Simulation summary

PBEsol predicts that a neutral C_{i} center in Nb6PdGa (space group Pm-3) (32-atom cell) has an electronic density of states near the Fermi level (within about 0.4 eV) of 1.035 states/eV per atom.
r2SCAN predicts that a Fe_{Mo} center in A15 Mo3Al (space group Pm-3n) (4.17% Fe) has an electronic density of states near the Fermi level (within about 0.4 eV) of 0.490 states/eV per atom.
HSE06 predicts that GdIrIn (space group P31m) has an electronic density of states near the Fermi level (within about 0.4 eV) of 0.521 states/eV per atom, a spin polarisation of the electronic states near the Fermi level of 10.50 % and a maximum site-projected spin moment of 7.131 μ_B.
r2SCAN+SOC predicts that a neutral As_{Sc} center in ScAsTe (space group P4/nmm) (24-atom cell) (remark: doubtful) has an electronic density of states near the Fermi level (within about 0.4 eV) of 0.281 states/eV per atom.
LDA gives a Hf_{U} center (18-fold site) in UCo4B (space group P6/mmm) (1 in 6) (remark: doubtful) an electronic density of states near the Fermi level (within about 0.4 eV) of 1.233 states/eV per atom, a spin polarisation of the electronic states near the Fermi level of -21.02 %, a net spin magnetic moment per cell of 4.62 μ_B and a maximum site-projected spin moment of 0.749 μ_B.
AM05 gives CaLa2In9 (space group P4/mmm) an electronic density of states near the Fermi level (within about 0.4 eV) of 0.525 states/eV per atom.
HSEsol predicts that Cu substituting for Pt (12-fold site) in CoPt2 (space group P-62m) (1 in 18) has an electronic density of states near the Fermi level (within about 0.4 eV) of 0.331 states/eV per atom, a spin polarisation of the electronic states near the Fermi level of -23.75 %, a net spin magnetic moment per cell of 25.35 μ_B and a maximum site-projected spin moment of 2.460 μ_B.
PBEsol predicts that Pb substituting for Nb in NbS (space group P-3m1) (1 in 18) has an electronic density of states near the Fermi level (within about 0.4 eV) of 0.580 states/eV per atom.
r2SCAN predicts that a neutral Vac_{Zn} center (site 1 of 2) in CuZn2GaSe4 (space group R3m) (32-atom cell) (remark: doubtful: the average over energy may be far from the value at the Fermi level itself, and can even change the other way) has an electronic density of states near the Fermi level (within about 0.4 eV) of 0.208 states/eV per atom.
r2SCAN+SOC predicts that an Ag_{Au} center in Nb3Au (space group P4/mmm) (1 in 8) has an electronic density of states near the Fermi level (within about 0.4 eV) of 0.862 states/eV per atom.
PBEsol gives Rh4Zn2SnSi (space group P4/mmm) an electronic density of states near the Fermi level (within about 0.4 eV) of 0.320 states/eV per atom.
HISS gives a Tl_{In} center (site 3 of 4) in PtIn5 (space group C2/m) (1 in 20) (remark: doubtful) an electronic density of states near the Fermi level (within about 0.4 eV) of 0.184 states/eV per atom.
MS-PBEl gives HfCoZn (space group P21/m) an electronic density of states near the Fermi level (within about 0.4 eV) of 0.552 states/eV per atom.
BEEF-vdW gives GdPdSn (space group P-62m) (remark: doubtful: the average over energy may be far from the value at the Fermi level itself, and can even change the other way) an electronic density of states near the Fermi level (within about 0.4 eV) of 0.842 states/eV per atom and a spin polarisation of the electronic states near the Fermi level of -53.70 %.
rVV10+U gives TaMo3Se4Te4 (space group Cm) an electronic density of states near the Fermi level (within about 0.4 eV) of 0.338 states/eV per atom.
PBEsol gives a neutral Vac_{Y} center (15-fold site) in Y5Sb3 (space group P63/mcm) (32-atom cell) an electronic density of states near the Fermi level (within about 0.4 eV) of 0.830 states/eV per atom.
r2SCAN gives Ti5PdSb2 (space group C2/c) an electronic density of states near the Fermi level (within about 0.4 eV) of 1.116 states/eV per atom.
r2SCAN gives Zr substituting for Sr in Ba4SrCa3 (space group P4/mmm) (1 in 4) an electronic density of states near the Fermi level (within about 0.4 eV) of 1.529 states/eV per atom.
r2SCAN gives SrCaMg8Ge6 (space group I4/mmm) an electronic density of states near the Fermi level (within about 0.4 eV) of 0.146 states/eV per atom and a mixing enthalpy with respect to P4/mmm SrMg4Ge3 and P4/mmm CaMg4Ge3 of 1.054 meV per atom.
GAM gives a Zn_{Fe} center in FeCo8Ni (space group Pm) (1 in 4) an electronic density of states near the Fermi level (within about 0.4 eV) of 0.967 states/eV per atom, a spin polarisation of the electronic states near the Fermi level of -72.94 %, a net spin magnetic moment per cell of 65.67 μ_B and a maximum site-projected spin moment of 2.699 μ_B.
r2SCAN predicts that a neutral Mo_{i} center in ZrMoN2 (space group P-6m2) (32-atom cell) has an electronic density of states near the Fermi level (within about 0.4 eV) of 0.430 states/eV per atom.
HSE06 predicts that a B_{N} center in Zr5Ge3N (space group P63/mcm) (1 in 4) has an electronic density of states near the Fermi level (within about 0.4 eV) of 0.384 states/eV per atom.
r2SCAN predicts that Sr3BiO6 (space group R-3) has an electronic density of states near the Fermi level (within about 0.4 eV) of 0.965 states/eV per atom.
TM gives a neutral Mo_{W} center (site 3 of 3) in TaW5Mo4 (space group P4/mmm) (40-atom cell) an electronic density of states near the Fermi level (within about 0.4 eV) of 0.504 states/eV per atom.
TASK predicts that a Br_{Se} center (site 4 of 4) in Pt5PdSe12 (space group C2/m) (1 in 24) has an electronic density of states near the Fermi level (within about 0.4 eV) of 0.146 states/eV per atom.
SOGGA gives ScPt5Pd2 (space group I4/mmm) an electronic density of states near the Fermi level (within about 0.4 eV) of 0.920 states/eV per atom.
HSE06 gives Ti6InBi (space group Amm2) an electronic density of states near the Fermi level (within about 0.4 eV) of 0.854 states/eV per atom.
HSE06 predicts that a P_{Si} center (site 4 of 5) in Si5C7 (space group Pmm2) (1 in 20) has an electronic density of states near the Fermi level (within about 0.4 eV) of 0.092 states/eV per atom.
PBEsol gives Ca2MnNi3As4 (space group C222) an electronic density of states near the Fermi level (within about 0.4 eV) of 0.512 states/eV per atom, a spin polarisation of the electronic states near the Fermi level of 3.71 % and a maximum site-projected spin moment of 3.173 μ_B.
r2SCAN gives a neutral Co vacancy (site 2 of 2) in CsCo3O6 (space group C2/m) (30-atom cell) an electronic density of states near the Fermi level (within about 0.4 eV) of 0.430 states/eV per atom, a spin polarisation of the electronic states near the Fermi level of -83.44 %, a net spin magnetic moment per cell of 9 μ_B and a maximum site-projected spin moment of 0.731 μ_B.
PBEsol predicts that a neutral Co_{P} center in Ta4CoP (space group I422) (24-atom cell) has an electronic density of states near the Fermi level (within about 0.4 eV) of 0.762 states/eV per atom.
BEEF-vdW gives La6YS8 (space group I4/mmm) an electronic density of states near the Fermi level (within about 0.4 eV) of 0.552 states/eV per atom.